Computed values

We ran HSE06 on CsPbInCl6 (space group P312) (+1.5% biaxial strain in the (0001) plane) and found that its lattice strain Δd/d_0 of the (0001) planes is -2.200 %.
We ran r2SCAN+D3(BJ) on trigonal HfTiVTe6 (space group P3m1) (+0.8% (0001) biaxial strain) and found that its lattice strain Δd/d_0 of the (0001) planes is -0.682 %.
We ran r2SCAN on Mg4Zn3O7 (space group R-3m) (-2% biaxial strain in the (0001) plane) and found that its lattice strain Δd/d_0 of the (0001) planes is 1.102 %.
When trigonal rhenium(VI) chloride (ReCl6) (space group P-31m) (+2% (0001) biaxial strain) is calculated with r2SCAN+rVV10, the lattice strain Δd/d_0 of the (0001) planes is -0.441 %.
We ran r2SCAN on rhombohedral La5Y3Sb8 (space group R-3m) (+0.75% (0001) biaxial strain) and found that its lattice strain Δd/d_0 of the (0001) planes is -0.672 %.
When rhombohedral diarsenic tritelluride (+1.5% (0001) biaxial strain) is calculated with HSE06+D3, the lattice strain Δd/d_0 of the (0001) planes is -1.884 %.
When Zr2InN MAX phase (-1.6% (0001) biaxial strain) is calculated with r2SCAN, the lattice strain Δd/d_0 of the (0001) planes is 1.296 %.
When rhombohedral TiSHCl (space group R3m) (+1.6% (0001) biaxial strain) is calculated with HSE06+D3, the lattice strain Δd/d_0 of the (0001) planes is -0.477 %.
When NbPt4Se8Te2 (space group P3m1) (+2.4% biaxial strain in the (0001) plane) is calculated with r2SCAN+D3(BJ), the lattice strain Δd/d_0 of the (0001) planes is -4.380 %.
When rhombohedral Be2BO3H (space group R-3c) (-1.5% (0001) biaxial strain) is calculated with HSE06, the lattice strain Δd/d_0 of the (0001) planes is 1.237 %.
We ran HSE06 on hexagonal Pb3Si3N8 (space group P-6) (-1.6% (0001) biaxial strain) and found that its lattice strain Δd/d_0 of the (0001) planes is 0.411 %.
When hexagonal WMo2Se6 (space group P-6m2) (+3% (0001) biaxial strain) is calculated with HSE06+D3, the lattice strain Δd/d_0 of the (0001) planes is -1.033 %.